First-principles data

| Compound | Space group | System | Theory | Remark | Result |
|---|---|---|---|---|---|
| non-crystalline In–Ga–Zn oxide with [In]:[Ga]:[Zn] = 3:1:1 | - | In atom (neighbours O at 2.05, 2.12, 2.18 and 2.19 Å; H at 1.72 Å; nearest metal In at 3.02 Å; 1.72 Å from the defect) at an O vacancy holding one H (charge 0; as H on metal; the missing O was bonded to 3 In and 1 Ga; nearest metals Ga at 1.6 Å, In at 2.3 Å, In at 2.5 Å, In at 3.6 Å and Ga at 3.8 Å) | HSE06 on r2SCAN geometries | not checked against measurements; a learned potential made the glass; it may ionize in a larger cell; this method's Ga and In couplings were 30 to 70% too small in two measured radicals; the isotropic part lacks core polarization; this form is never the stable one in HSE06 | isotropic hyperfine parameter a for In-115 -122 MHz; smallest-magnitude principal value of the ¹¹⁵In hyperfine tensor -107 MHz; second-strongest principal hyperfine coupling to the indium-115 nucleus -126 MHz; A_max(¹¹⁵In) (hyperfine principal value of largest magnitude) -132 MHz |
| MgAl2 | I41/amd | - | r2SCAN + Boltzmann transport | this method missed its lab check | phonon-limited electrical resistivity along a at 295 K 5.37 uOhm cm; electrical resistivity due to phonon scattering at 295 K, current along c 6.41 uOhm cm; orientationally averaged phonon-limited resistivity at 295 K 5.67 uOhm cm |
| process CHClBrI(g) + e⁻ → CHClI(g) + Br⁺(g) + 2e⁻ | - | - | ωB97M-V//ωB97X-D3(BJ) | - | thermochemical reaction threshold ΔE(0 K) 14.16 eV |
| low-density amorphous SiO2 network | - | one Kr atom, closest guest–host pair Kr···O at 2.95 Å, in one cell's bottleneck, bounded by a ring of 8 Si plus 8 O and centred 2.72 Å from the nearest atom of the glass without the guest | transition-state theory on r2SCAN+rVV10 | not checked against measurements; the glass is a bond-switching model; may hold only below about 10^5 Pa; uncertain by an order of magnitude or more; a real film may be far more permeable | log10 of that cell's dilute-gas permeability in mol/(m s Pa) at 25 °C -16.5 |
| Al | Fm-3m | free-standing 0.76 nm diameter [110] nanowire, 8 atoms per repeat, in a competing spin state with moments of up to 0.03 μB that sum to 0.13 μB | r²SCAN | not checked against measurements; another spin state competes | ballistic conductance per unit cross-sectional area along the wire at 300 K 1.86 ×10¹⁵ S/m² |
| 4H-SiC | - | Ti at an interstitial site, total magnetic moment 1 μB for q = +3 and 2 μB for q = +2 | HSE06 | - | total mass-weighted distortion ΔQ (+3/+2) 1.09 amu^½ Å; largest single-atom relaxation between charge states +3 and +2 0.12 angstrom |
| oxidative addition Ru(CO)4(g) + NH3(g) → RuH(NH2)(CO)4(g) | - | - | ωB97X-D3(BJ) | - | distance in the product between the formerly bonded N and H atoms 2.58 angstrom; product Mayer bond order for the broken nitrogen–hydrogen bond 0.00; d(Ru–N) of the new bond in the product 2.11 angstrom; Mayer bond order of the product's new ruthenium–nitrogen bond 0.81; d(Ru–H) of the new bond in the product 1.62 angstrom; Mayer bond order of the product's new ruthenium–hydrogen bond 0.83 |
| a-InGaO (In:Ga = 2:1) | - | O atom (neighbours Ga at 1.84 Å (which has 5 O), In at 2.08 Å (6 O), In at 2.25 Å (6 O); 2.83 Å from the defect) at interstitial H (charge 0; as H on metal; nearest metals In at 2.1 Å, Ga at 2.7 Å, In at 2.8 Å, In at 3.2 Å and Ga at 3.2 Å) | r²SCAN | a learned potential made the glass; the structure isn't a minimum in HSE06; this form is never the stable one in HSE06 | isotropic ¹⁷O hyperfine constant a_iso -11.2 MHz; smallest-magnitude ¹⁷O A-tensor principal component -4.0 MHz; oxygen-17 principal hyperfine parameter A of intermediate magnitude -4.2 MHz; largest-magnitude principal value of the ¹⁷O hyperfine tensor -25.4 MHz |
| surface reaction CH3N(CH3)CH2C(CH3)(O)O_ads → CH3N(CH3)CH2C(CH3)O_ads + O_ads on single-crystal Cu(111) | - | - | rev-vdW-DF2 | this method missed its lab check; the top lies below the separated reactants or products | activation energy from the adsorbed reactant 0.31 eV |
| m-ZrO2 (110) slab in vacuum (P21/c, 8 cation layers) | - | with 1 × (3 O → 2 N) substitution on each surface per 39 Å² cell | r2SCAN+rVV10 | not checked against measurements | interlayer spacing between cation layers 1 and 2 (numbered from the surface, averaged over both faces) 1.464 angstrom; interlayer spacing between cation layers 2 and 3 (numbered from the surface, averaged over both faces) 2.066 angstrom; interlayer spacing between cation layers 3 and 4 (numbered from the surface, averaged over both faces) 1.558 angstrom; interlayer spacing between cation layers 4 and 5 (numbered from the surface, averaged over both faces) 2.108 angstrom |
| amorphous Ga2O3 | - | Ga atom (bonded to 5 O; to 4 O without the defect; 2.93 Å from the defect) at interstitial H (charge -1; as a hydroxyl; nearest metals Ga at 2.3 Å, Ga at 2.5 Å, Ga at 2.6 Å, Ga at 2.9 Å and Ga at 3.2 Å) | r²SCAN | such values missed their lab check; a learned potential made the glass; metals trap two of the electrons, and in HSE06 such forms are almost never as stable as charge +1; includes a lasting rearrangement of the glass | ⁷¹Ga C_Q 11.8 MHz; EFG asymmetry parameter η 0.83 |
| H out-diffusion at the Ru(0001) surface | - | θ_H = 1.7 nm⁻², IS: lowest subsurface minimum at depth ≤ 2.15 Å, FS: lowest on-surface minimum | r2SCAN+rVV10 on rescaled rev-vdW-DF2 geometries | - | zero-point-exclusive overall barrier height 0.01 eV |
| the gas-phase dissociation YHCl2 → YCl2 + H | - | - | B2GP-PLYP-D3(BJ)//ωB97X-D3(BJ) | not checked against measurements | BDE at 0 K 2.85 eV |
| non-crystalline In–Ga–Zn oxide with [In]:[Ga]:[Zn] = 3:1:2 | - | O atom (bonded to 3 In and 1 Zn at 2.07 to 2.25 Å), pristine structure from quench run 5 | LAK on r2SCAN geometries | such values missed their lab check; a learned potential made the glass | ¹⁷O QCC (C_Q) -1.65 MHz |
| amorphous InGaZnO4 quenched at 270 K/ps | - | O atom (neighbours Ga at 1.80 Å (which has 4 O), Ga at 1.91 Å (5 O), In at 2.18 Å (5 O); 1.93 Å from the defect) at an O vacancy (charge +2; the missing O was bonded to 1 In, 2 Ga and 1 Zn; nearest metals Ga at 2.1 Å, In at 2.2 Å, Ga at 2.3 Å, Zn at 2.4 Å and Ga at 3.6 Å) | HSE06 on r2SCAN geometries | such values missed their lab check; a learned potential made the glass | ¹⁷O QCC (C_Q) 6.23 MHz; EFG asymmetry parameter η 0.11 |
| aqueous cleavage of the Si-H bond of Si(BH3⁻)(SiH3)(OH)-H (a cluster model of silicon with boron) by OH⁻ | - | 1 M etchant, 3 more waters treated explicitly, associative channel | ωB97M-V/C-PCM//B3LYP-D4 | this method missed its lab check; continuum solvation is poor at so high a charge | G(product complex) − G(separated reactants) at 25 °C -57.0 kJ mol⁻¹ |
| gaseous Nb(vinyl)Cl4 | - | - | PBE0-D3(BJ) | - | molecular dipole 1.68 D; orbital energy of the HOMO -8.33 eV; theoretical HOMO-LUMO energy gap 4.52 eV; zero point energy 123.2 kJ mol⁻¹; standard molar entropy at 298 K 439 J/(mol K); wavenumber of the strongest IR-active mode in the harmonic approximation 399 cm⁻¹ |
| the gas-phase reaction ZnH(NMe2) → ZnH2 + MeN=CH2 | - | - | ωB97M-V//PBE0-D3(BJ) | not checked against measurements | single-step enthalpy barrier at 298 K 173.3 kJ mol⁻¹; one-step activation free energy at 298 K and 1 bar 172 kJ mol⁻¹; one-step activation free energy at 500 K and 1 bar 171 kJ mol⁻¹; one-step activation free energy at 700 K and 1 bar 169 kJ mol⁻¹ |
| bare Mo(110) | - | reaction C5H7O2* + H2O → Hacac + OH* at a full inhibitor layer of acetylacetone (enol) (bound by Hacac → C5H7O2* + ½ H2; 3.3 per nm²), 1.54 nm² cell | r2SCAN+rVV10 | this method missed its lab check on layers' densities and losses; the reference surface relaxed to a lower form | energy change of reaction from isolated reactants to adsorbed products -0.01 eV; ΔEr for non-interacting reactants going to non-interacting products 1.75 eV; E(separated products) − E(separated reactants), with the surface annealed 1.03 eV; ΔE_des (gaseous product) 1.76 eV |
| transformation of W(O)2(OH)(OW(O)2(OH)) into W(O)2(OH)(NH2) and W(O)2(OH)2 by reaction with NH3 under aqueous conditions | - | undissociated solutes at 1 mol L⁻¹ in pure water, no explicit solvent molecules | r2SCAN-D4/SMD//B3LYP-D4 | checked against only a few measurements | Gibbs free energy of reaction at 25 °C 17.9 kJ mol⁻¹ |
| Si0.5Ge0.5(100)-(2×1):H (one H per dimer atom) | - | etch step (*Si)SiF3 + HF(g) → *SiH + SiF4(g) (HF breaking the last Si-Si back bond; once the site has reacted with 2 HF), Si center with initial d(Si–F) = 1.58, 1.59, 1.59 Å and d(Si–Si) = 2.33 Å, breaking the 2.33 Å bond, cell area 1.22 nm² | RPBE//r2SCAN+rVV10 | not checked against measurements; one random arrangement of the alloy | E_ads of the reactant (negative if bound) -0.01 eV |
| silicon nitride wet-etch step in which water, aided by H2SO4, cleaves the Si-N bond of the model cluster Si(OH)3-NHSiH3 in aqueous solution | - | 3 more waters included explicitly, 1 mol dm⁻³ etchant with its components already associated, proceeds associatively | ωB97M-V/C-PCM//B3LYP-D4 | this method missed its lab check; ωB97M-V's Si-N barriers are far below those from measured etch rates | activation free energy at 25 °C (largest rise from the reactants or any earlier minimum) 26.7 kJ mol⁻¹; lg(k/s⁻¹) per bond from Eyring theory at 25 °C and c(preassociated etchant) = 1 mol/L 8.1 |
| aqueous half-reaction [Cu(C7H5O2)(H2O)5]⁺ + e⁻ ⇌ [Cu(C7H5O2)(H2O)] + 4 H2O | - | ligand, in any protonation state: benzoate | PBE0-D3(BJ)/SMD//B3LYP-D4 with 12 explicit outer waters | the method's mean absolute error on like measurements is 0.19 V | E°_red (vs. SHE) 0.11 V |
| HfZrO4 | Pc | Sc on Hf's site, polar orthorhombic phase, Hf and Zr in alternate (001) planes, charge -1 | r²SCAN | such values missed their lab check, which had only other elements | initial-state chemical shift of the Zr 3d binding energy with respect to the defect-free host, averaged over 3 atoms located 3.4 Å from the center of the defect -0.19 eV; initial-state Zr 3d core-level shift ΔEB with respect to the perfect crystal for the atom at 3.5 Å from the defect centre -0.19 eV; initial-state Zr 3d core-level shift ΔEB with respect to the perfect crystal for the atom at 3.7 Å from the defect centre -0.22 eV |
| reaction Al(acac)Cl* → AlCl* + acac* on Al-terminated θ-CuAl2(001) | - | acac: acetylacetonate | optB88-vdW//rev-vdW-DF2 | this method puts whole depositions too far uphill; the surface itself rearranges | energy of reaction with all species adsorbed separately 0.70 eV |
| chain-C6(ad) → 2 CCC(ad) on the Al termination of Al3Ta(110) | - | chain-C6: a chain of bare carbon atoms | rev-vdW-DF2 | this method missed its lab check | activation energy from the adsorbed reactant 1.07 eV |
| p(2×2) asymmetric-dimer reconstruction of clean Ge(100) | - | surface Ge atom (bonded to 2 Ge, and to O of the adsorbate; 0.2 Å above the adsorbate-free surface's top heavy atom) beside reacted N2O (split into N2 (with no bond to the surface) and O (on Ge)), 0.78 nm⁻² coverage | PBEsol ΔSCF on r2SCAN+rVV10 geometries | a 3p hole stands in for the 3d one; other products may be lower | Ge 3d5/2 XPS peak position on a binding-energy scale zeroed at the adsorbate-free surface's vacuum level and calibrated with one measured line 33.91 eV; Ge 3d5/2 chemical shift referenced to the substrate's own Ge 3d5/2 line 0.09 eV |
| TiO2 (rutile) | - | coherent (111) epitaxy on MoO2, film space group C2/c, axes as in ideal rutile, chosen so that a ≤ b | LDA | the same calculation in PBEsol on the r2SCAN+rVV10 structure missed its lab check | high-frequency dielectric constant along a 6.48; high-frequency dielectric constant along b 6.48; ε∞ along c 8.28 |
| V4P3 | Cmcm | - | rev-vdW-DF2 | not checked against measurements | ΔEf (from solid V and black phosphorus) -0.87 eV atom⁻¹ |
| two-atom system of uncharged Mg and Ti in free space | - | lowest electronic state found, head-on collision, vs. center-of-mass energy | scalar-relativistic r2SCAN | not checked against measurements; r2SCAN's free Ti atom has a configuration that isn't the lowest in CCSD(T) | closest-approach distance at 1 eV 2.125 angstrom; closest-approach distance at 3 eV 1.861 angstrom; closest-approach distance at 10 eV 1.499 angstrom; closest-approach distance at 30 eV 1.195 angstrom; closest-approach distance at 100 eV 0.904 angstrom |
| wurtzite GaN | P63mc | Ag at an interstitial site | r2SCAN with HSE06 band edges + a hydrogenic model with r2SCAN's band mass | a lower state may be missing; less sure for a partly filled d or f shell; the host's gap may be too narrow | (0/+) donor level above the valence band 3.19 eV; (0/+) donor level below the conduction band 0.03 eV |
| InP | F-43m | intrinsic stacking fault (ISF) on (111), εzz = −3% (z ∥ plane normal), enthalpy at the corresponding fixed σzz | HSE06 on r2SCAN geometries | not checked against measurements | planar fault energy 23.9 mJ/m² |